First-principles data

## PbBeO2 in C2221
r2SCAN+rVV10 results
shear modulus G: 37.9 GPa
Young's modulus: 89.1 GPa

## MgAu2Ga in P63/mmc
DFT (r2SCAN) results
mass per unit volume: 11.20 g/cm³
E_compound − E_competing phases: -23 meV atom⁻¹
crystal binding energy relative to isolated atoms: 3.29 eV/atom
D(EF): 0.21 per eV per atom

## Re3P in I-42m
DFT (PBE) results
bulk modulus B0: 281 GPa

## Rb2Pt3O8 in C2/m
r2SCAN+rVV10 results
cell volume per atom: 15.9 Å³/atom